## ZnCu$_{2}$Mg$_{3}$Si$_{2}$ (P3m1)
HISS+SOC results
electronic density of states near the Fermi level (within about 0.2 eV): 0.247 states/eV per atom

## AlIn$_{3}$PAs$_{3}$ (Pmm2)
LDA results
computed smallest valence-to-conduction band gap at the same k-point: 0.309 eV

## VNbO$_{5}$ (Ama2), (001) plane strained biaxially by +2.4%
MACE-MPA-0 (machine-learned potential) results
atomic volume: 21.4 Å³/atom

## Ta3Mn3Ir3AlTl2 (Imm2)
TM results
remark: doubtful: it includes the strain energy of another functional's geometry
enthalpy of mixing ΔH$_{mix}$ from the F$\bar{4}$3m end members TaMnIrAl and TaMnIrTl: 1.383 meV/atom

## MoP$_{2}$ (C2/m), (001) plane strained biaxially by +1.5%
WC results
atomic volume: 14.8 Å³/atom

## SnCuZr (P$\bar{6}$m2)
PBEsol results
ΔH$_{f}$: -0.42 eV per atom

## Be$_{2}$Si$_{2}$P$_{3}$Bi (C2)
PBEsol results
remark: doubtful: the gap is so narrow that the bands may be inverted
conduction-band effective mass: 0.22 m0

## Mg3Y (Pm-3m)
optB88-vdW results
atomic volume: 25.1 Å³/atom

## ZrRhPdAu (Pmmm), -0.8% uniaxial strain along [010]
r2SCAN+SOC results
electronic density of states near the Fermi level (within about 0.2 eV): 0.180 states/eV per atom
mean Fermi velocity ⟨v$_{F}$⟩: 3.738 10⁵ m/s
energy difference ΔE with respect to the unstrained lattice: 0.556 meV/atom
uniaxial stress (tension positive): -1.440 GPa

## PNS (P3$_{2}$)
PBEsol results
ε$_{s}$: 11.2

## Zn$_{3}$Sr$_{2}$ (P$\bar{3}$m1)
HSEsol+SOC results
electronic density of states near the Fermi level (within about 0.2 eV): 0.537 states/eV per atom

## Al$_{2}$GaInP$_{2}$Sb$_{2}$ (P2)
DD-r2SCANH results
computed energy gap: 1.07 eV